{"compound": "Al3P2As", "space_group": "P3m1", "method": "PBEsol", "calculated Eg [eV]": 1.25}